Calculated properties

DFT (PBE) predicts that trigonal InScAl₂N₄ [#156] (biaxially strained by -1% in the (101̄0) plane) has a CBM effective mass of 0.27 mₑ.

DFT (PBEsol) predicts that cubic hafnium dioxide [#225] has a CBM effective mass of 0.80 mₑ.

DFT (PBE) predicts that rhombohedral Ba₂OTe [#166] has a CBM effective mass of 0.44 mₑ.

RPBE predicts that Ga5AlP6 [Pm] (remark: doubtful) has a CBM effective mass of 0.32 mₑ.

DFT (PBE) predicts that MgCd2ZnTe4 [Cm] (-1% uniaxial strain along [001]) has a CBM effective mass of 0.09 mₑ.

DFT-LDA predicts that rhombohedral LiNbCl₆ (lithium hexachloroniobate) [#148] has a CBM effective mass of 1.39 mₑ.

DFT (PBE) predicts that Hf2ZrTiO8 [P2] (+1.6% uniaxial strain along [001]) has a CBM effective mass of 0.99 mₑ.

DFT (PBEsol) gives SiO2 [C2/c] (-4.5% uniaxial strain along [010], other dimensions held) a CBM effective mass of 0.54 mₑ. In experiments on SiO2 (amorphous), the electron mass is 0.5 m_e (film, tunnelling effective mass, thermally grown thin oxide, Fowler-Nordheim tunnelling).

DFT (PBEsol) predicts that Li5SbO5 [C2/m] (-3% uniaxial strain along [001]) has a CBM effective mass of 0.55 mₑ.

DFT (PBE) predicts that InScN2 [P3m1] has a CBM effective mass of 0.21 mₑ.

WC predicts that rhombohedral ZnTlGaO₄ [#160] (under 3 GPa) has a CBM effective mass of 0.13 mₑ.

optB86b-vdW gives rhombohedral NaKTaNbO₆ [#146] a CBM effective mass of 0.57 mₑ.